Computed values

SrCu₄As₂ (No. 166) by the RPA on the rivals' mixture (on r2SCAN's orbitals) → E_RPA(compound) − E_RPA(competing phases) -6 meV atom⁻¹
Ti₄SiN₃ (No. 194) by the RPA on the rivals' mixture (on r2SCAN's orbitals) → E_RPA(compound) − E_RPA(competing phases) 17 meV atom⁻¹